Calculated properties

an O vacancy near the interface of amorphous SiO2 on amorphous InGaZnO4, 1.5 Å into the amorphous SiO2 from interface 2 by HISS (remark: one site in one model; one charge is only metastable; includes a wider rearrangement of the stack; an unsure charge correction; the same calculation in HSE06 missed its lab check) -> E(+2/+1) − E_V, with E_V of amorphous InGaZnO₄ 5.85 eV